* Nb2GaC MAX phase in P63/mmc: HSE06 DOS within ~0.4 eV of EF 0.330 states/eV per atom
* hexagonal Co2Al5 in P63/mmc, Co-site Re (Re_Co) (12-fold site), 1-in-8 replacement: r2SCAN+rVV10 DOS within ~0.4 eV of EF 0.363 states/eV per atom
* tetragonal Ta2Ru3Co3 in P-4m2: HSE12s DOS within ~0.4 eV of EF 0.604 states/eV per atom
* SrZn2Al6 in P4/mmm, Ba substituting for Sr, 1 in 4: optB88-vdW (remark: doubtful) DOS within ~0.4 eV of EF 0.422 states/eV per atom
* orthorhombic Ta3Mo in Immm: SOGGA DOS within ~0.4 eV of EF 0.946 states/eV per atom
* cubic VPdNi4 in F-43m: r²SCAN (remark: doubtful: the average over energy may be far from the value at the Fermi level itself, and can even change the other way) DOS within ~0.4 eV of EF 0.950 states/eV per atom
* tetragonal BaMg2AgGa in I4mm, Ba-site La (La_Ba), 1-in-5 replacement: BEEF-vdW DOS within ~0.4 eV of EF 0.692 states/eV per atom
* monoclinic Ni3Ag7Cu2Sn4 in Pm, Cu-site Pt (Pt_Cu) (next to 4 Ag, 4 Ni and 4 Sn), 1-in-4 replacement: r²SCAN DOS within ~0.4 eV of EF 0.406 states/eV per atom